{"compound": "ordered Ga2S1.5Te1.5", "space_group": "Cm", "system": "2D sheet, 2-layer slab", "method": "rVV10", "remark": "doubtful", "WF [eV]": 5.00}
{"compound": "(001)-oriented CoSn4 surface", "space_group": "I41/acd", "system": "11.5 Å thick", "method": "HSE06", "WF [eV]": 4.50}
{"compound": "(110)-oriented ScPdAuZn surface", "space_group": "F-43m", "system": "9.0 Å thick", "method": "r2SCAN+D3(BJ)", "WF [eV]": 4.13}
{"compound": "(110)-oriented Zr5VRu4 surface", "space_group": "P4/mmm", "system": "6.8 Å thick", "method": "r2SCAN", "remark": "doubtful", "WF [eV]": 4.28}
{"compound": "(010)-oriented Ta3W2Mo2 surface", "space_group": "P-1", "system": "11.9 Å thick", "method": "r2SCAN+rVV10", "WF [eV]": 4.25}
{"compound": "indium vanadate (InVO4)", "system": "(001) surface slab, roughly 7 Å in thickness, outermost O sites occupied by Se", "method": "r2SCAN", "WF [eV]": 5.06}
{"compound": "(010)-oriented Ag3Zn3Ga2 surface", "space_group": "C2/m", "system": "6.8 Å thick", "method": "PBEsol", "WF [eV]": 4.19}
{"compound": "TaPt2S3Se3", "space_group": "Cm", "system": "2D sheet, 1L", "method": "HSE06+D3(BJ)", "remark": "doubtful", "WF [eV]": 4.68}
{"compound": "(11-20)-oriented Mg2LaZn2Sn2 surface", "space_group": "R-3m", "system": "7.0 Å thick", "method": "PBEsol", "WF [eV]": 3.77}
{"compound": "ordered Hf0.8Zr0.2S0.2Te1.8", "system": "neutral Te vacancy defect (VTe) (site 7 of 9) in a sheet, 30-site supercell", "method": "HSE06", "remark": "doubtful", "WF [eV]": 4.62}
{"compound": "Sc3RhGa2", "space_group": "P4/mmm", "system": "(110) surface, 4.6 Å film", "method": "optB88-vdW", "WF [eV]": 3.52}
{"compound": "TiRuIrAl", "system": "(110) surface slab, roughly 11 Å in thickness, outermost Al sites occupied by Tl", "method": "HSE06", "remark": "doubtful: this k-mesh is coarse for a metal", "WF [eV]": 4.38}